Simulation summary

| formula | symmetry | theory | theoretical minimum direct band gap [eV] | theoretical band gap with SOC [eV] |
|---|---|---|---|---|
| Al₂MgTe₄ | I-4 | HSE06 | 3.03 | 2.72 |